Within r2SCAN, an O atom (bonded to 1 Ga and 2 Zn; to 1 In, 1 Ga and 1 Zn without the defect; 2.84 Å from the defect) at interstitial H (charge +1; as a hydroxyl; nearest metals Ga at 2.3 Å, Zn at 2.7 Å, In at 2.7 Å, Ga at 2.9 Å and In at 2.9 Å) in amorphous In-Ga-Zn oxide (In:Ga:Zn = 1:3:2) (remark: such values missed their lab check; a learned potential made the glass) is found to have a ¹⁷O C_Q of 4.36 MHz and an EFG tensor asymmetry of 0.28.
Within rev-vdW-DF2//r2SCAN+rVV10, the etch step (*O)2SiF2 + CF2(g) → (*O)SiF2-CF2-*O (CF2 inserting into the Si-O back bond; once the site has reacted with 1 HF) on α-cristobalite SiO₂(101) slab terminated with F at an areal density of 4.9 nm⁻² (1.63 nm² cell) (remark: not checked against measurements) is found to have an energy of adsorption before reaction (negative = favourable) of -0.19 eV, a reaction energy from separated reactants to product of -0.80 eV and an energy change on forming the product from the separated reactants at the most favourable site identified of -0.86 eV.
The band of the O-H stretch of OH bonded to two Al (one mode per cell) at the reacting site after the step O-H* + Hf(MeCp)2Me(OMe) → O-Hf(MeCp)2(OMe)* + CH4 on hydroxylated α-Al2O3(0001), with 15.3 bridging OH per nm² (1.4 nm² cell) was studied in rev-vdW-DF2 (remark: not checked against measurements; the product may have lower forms), where its infrared intensity I⊥ (per cell, field perpendicular to the surface plane) equals 22 km/mol.
OBO on the (101̄5) surface of ruthenium was studied in rev-vdW-DF2, where its net Bader charge of the adsorbate equals -0.91 e, its ΔΦ (after minus before adsorption) at one adsorbate per 1.35 nm² equals 0.23 eV and its highest adsorbate normal-mode frequency (harmonic approximation) equals 1313 cm^-1.